Simulation summary

Within r2SCAN, a Co$_{\mathrm{Cr}}$ center in CrMo$_{3}$N$_{4}$ (space group P$\bar{3}$m1, trigonal) (on 1 of 4 sublattice sites) is found to have a DOS within ~0.4 eV of E$_{F}$ of 0.333 states/eV per atom, a spin polarization near E$_{F}$ of -7.79 %, a net spin magnetic moment per cell of 10.66 Bohr magnetons and a maximum atom-resolved spin moment of 2.345 Bohr magnetons.

orthorhombic PtSi was studied in LDA, where its DOS within ~0.4 eV of E$_{F}$ equals 0.234 states/eV per atom.

pyrite-type PdSb$_{2}$ was studied in PBEsol, where its DOS within ~0.4 eV of E$_{F}$ equals 0.377 states/eV per atom.

Within r2SCAN, a neutral V$_{\mathrm{Pt}}$ center in Fe$_{6}$CoPt (space group R$\bar{3}$m, rhombohedral) (32-atom supercell) is found to have a DOS within ~0.4 eV of E$_{F}$ of 0.435 states/eV per atom, a spin polarization near E$_{F}$ of -40.88 %, a net spin magnetic moment per cell of 74.46 Bohr magnetons and a maximum atom-resolved spin moment of 3.032 Bohr magnetons.

Within AM05, an Au$_{\mathrm{Ir}}$ center (site 2 of 2) in Ir$_{3}$V (space group I4/mmm, tetragonal) (on 1 of 24 sublattice sites) is found to have a DOS within ~0.4 eV of E$_{F}$ of 0.800 states/eV per atom.

Within r2SCAN, a W$_{\mathrm{Ti}}$ center (site 1 of 2) in Ta$_{2}$NbTi$_{2}$C$_{5}$ (space group R3m, rhombohedral) (25% W substitution) is found to have a DOS within ~0.4 eV of E$_{F}$ of 0.316 states/eV per atom.

Within BLYP, Sr substituting for Ba in BaFe2PAs (space group I4mm) (1 in 5) is found to have a DOS within ~0.4 eV of E$_{F}$ of 0.697 states/eV per atom.

A neutral La$_{\mathrm{Y}}$ center (next to 12 Al and 4 Y) in Al$_{8}$Y$_{3}$La (space group P$\bar{4}$m2, tetragonal) (24-atom supercell) was studied in PBEsol, where its DOS within ~0.4 eV of E$_{F}$ equals 0.541 states/eV per atom.

Within r2SCAN, a neutral Al vacancy in BAlPSb (space group Pmm2) (32-atom cell) (remark: doubtful) is found to have a DOS within ~0.4 eV of E$_{F}$ of 0.078 states/eV per atom.

Within PBE, L10 PdPt (space group P4/mmm) (remark: doubtful) is found to have a DOS within ~0.4 eV of E$_{F}$ of 1.543 states/eV per atom.

rock-salt SnSb (space group Fm-3m) was studied in PBEsol, where its DOS within ~0.4 eV of E$_{F}$ equals 0.468 states/eV per atom.

Within PBE, a neutral Mo vacancy in a sheet of MoTe2 (36-atom cell) is found to have a DOS within ~0.4 eV of E$_{F}$ of 0.377 states/eV per atom.

Within r2SCAN, Ni$_{2}$Pt$_{4}$IrCoSi$_{8}$ (space group Cm, monoclinic) is found to have a DOS within ~0.4 eV of E$_{F}$ of 0.259 states/eV per atom.

Ni$_{2}$Si (space group Fmmm, orthorhombic) was studied in r2SCAN, where its DOS within ~0.4 eV of E$_{F}$ equals 0.452 states/eV per atom.

A Li$_{\mathrm{Ni}}$ center in AlNi (space group R$\bar{3}$m, rhombohedral) (on 1 of 16 sublattice sites) was studied in r2SCAN, where its DOS within ~0.4 eV of E$_{F}$ equals 0.454 states/eV per atom.

A Cd$_{\mathrm{Ag}}$ center in ZnAgMg$_{2}$ (space group Fm$\bar{3}$m, cubic) (on 1 of 8 sublattice sites) was studied in PBEsol, where its DOS within ~0.4 eV of E$_{F}$ equals 0.307 states/eV per atom.

the NiAs-type CrTe(11$\bar{2}$0) surface (space group P6$_{3}$/mmc, hexagonal) (6.1 Å thick layer) was studied in r2SCAN, where its DOS within ~0.4 eV of E$_{F}$ equals 0.342 states/eV per atom, its spin polarization near E$_{F}$ equals 91.46 % and its maximum atom-resolved spin moment equals 3.971 Bohr magnetons.

A neutral V$_{\mathrm{Ni}}$ center (site 1 of 4) in Ni$_{5}$Fe$_{2}$Mn (space group C222, orthorhombic) (32-atom supercell) was studied in PBEsol, where its DOS within ~0.4 eV of E$_{F}$ equals 1.064 states/eV per atom, its spin polarization near E$_{F}$ equals -25.01 %, its net spin magnetic moment per cell equals 45.64 Bohr magnetons and its maximum atom-resolved spin moment equals 2.987 Bohr magnetons.

Within PBEsol, a neutral V$_{\mathrm{Mo}}$ center in MoNb$_{2}$TiN$_{4}$ (space group P$\bar{3}$m1, trigonal) (32-atom supercell) is found to have a DOS within ~0.4 eV of E$_{F}$ of 0.386 states/eV per atom.

An As$_{\mathrm{Se}}$ center in a sheet of NbSe$_{2}$ (12.5% As substitution) was studied in PBEsol, where its DOS within ~0.4 eV of E$_{F}$ equals 0.769 states/eV per atom.

A neutral Mn vacancy in MnB2 (space group P6/mmm) (24-atom cell) was studied in PBE (remark: not the ground state), where its DOS within ~0.4 eV of E$_{F}$ equals 0.346 states/eV per atom, its spin polarization near E$_{F}$ equals 2.61 %, its net spin magnetic moment per cell equals 11.91 Bohr magnetons and its maximum atom-resolved spin moment equals 2.114 Bohr magnetons.

A Br$_{\mathrm{Te}}$ center in PtSnS$_{2}$Te$_{2}$ (space group P2/m, monoclinic) (25% Br substitution) was studied in optB88-vdW, where its DOS within ~0.4 eV of E$_{F}$ equals 0.346 states/eV per atom.

A Nb$_{\mathrm{Ru}}$ center in rutile RuO$_{2}$ (on 1 of 8 sublattice sites) was studied in r2SCAN, where its DOS within ~0.4 eV of E$_{F}$ equals 0.586 states/eV per atom.

A neutral V$_{\mathrm{W}}$ center (next to 3 C and 3 N) in W$_{2}$NbCN$_{2}$ (space group P3m1, trigonal) (24-atom supercell) was studied in PBE, where its DOS within ~0.4 eV of E$_{F}$ equals 0.320 states/eV per atom.